DFT results

[PBE0-D3(BJ) on r²SCAN+rVV10 geometries] Hf2Si2O5N2 with an amorphous structure, one H2 molecule, at one cell's lowest site, centred 2.59 Å from the nearest atom of the undisturbed glass, closest contact H to Hf 2.58 Å (remark: not checked against measurements; a learned potential made the glass): solution energy (from the free gas, negative if bound) = -0.31 eV
[r2SCAN] gallium antimonide [F-43m], antimony recoil atom, bonded to 4 Ga, 144-atom cell at 0 K, kicked about 3° off [100], 52° from pointing at a bonded neighbour, on a line that passes 2.0 Å from the Ga atom 4.7 Å ahead, one trajectory after a recoil of 13.1 eV (remark: not checked against measurements): potential energy over the perfect crystal's (at the trajectory's highest frame) = 11.03 eV
[r²SCAN on HSE06 geometries] carbon [Fd-3m], O_C–V_C complex, charge +1, spin 1/2, about Cs symmetry, nucleus: C with 4 C at 1.53 to 1.55 Å, 2.42 Å from the atom with the most spin, mean of 2 alike, the lower in isotropic coupling's size of 2 such (remark: may be spin-contaminated; in a test radical the isotropic part was over 25% off the all-electron value): isotropic ¹³C hyperfine coupling a = 32.8 MHz, axial ¹³C hyperfine coupling b (A∥ = a + 2b) = 4.84 MHz
[r²SCAN+rVV10] α-cristobalite SiO2(101) at a hydroxyl coverage of 4.9 nm⁻² (one OH per silanol Si), reaction O-AlMe2* + H2O2 → O-AlMe(OOH)* + CH4 (co-reactant's ligand exchange; following O-H* + AlMe3 → O-AlMe2* + CH4; the grafted Al is bonded to one O and one OH of the surface), 1.63 nm² cell (remark: charges from the smooth valence density): Bader charge of the reacting Al atom at the transition state = 2.39 e, Bader charge of the reacting C atom at the transition state = -0.68 e
[HSE06] cubic indium oxide, Mo_In–V_In complex, on the In site with 6 O neighbours at a mean 2.18 Å and the In site with 6 O neighbours at a mean 2.19 Å, net spin 1 μB at charge +1 and 0 μB at charge 0 (remark: one charge is never the lowest (negative U); the carrier changes its orbital on the way; the host also self-traps holes; such barriers missed their lab check, and real ones can be far lower): Marcus capture barrier (hole capture at charge 0) = 0.00 eV
[ωB97X-D3(BJ)] the gas-phase abstraction Rh(EtCp)(chd) + Br → Rh(cyclo[C(CHCH3)CHCHCHCH])(chd) + HBr, chd: 1,3-cyclohexadiene: Hirshfeld charge on the Rh in the first product = 0.33 e, Br-H distance (new bond in the second product) = 1.42 Å, Br-H Mayer bond order (new bond in the second product) = 0.99, Hirshfeld charge on the Br in the second product = -0.10 e
[rev-vdW-DF2] MeOH adsorbed on bare Ru(10-10), coverage 1.09 per nm², intact (remark: the same calculation in r2SCAN+rVV10 missed its lab check): adsorption energy (negative if bound) = -0.90 eV
[r²SCAN on r²SCAN+rVV10 geometries] amorphous SiOCN with 11 at.% H (Si40O40N18C10H14 model), reaction Si-N + CH3OH → Si-OCH3 + H-N of one molecule with one Si-N bond, lowest found in a search over such bonds (remark: the same calculation in r2SCAN+rVV10 missed its lab check on reaction energies; the glass is a bond-switching model): reaction energy (from the free gas and the empty glass, negative if favourable) = -1.11 eV